Calculated properties

ZrWTaC3 [P3m1] by DFT (PBEsol) -> formation energy -0.5 eV/atom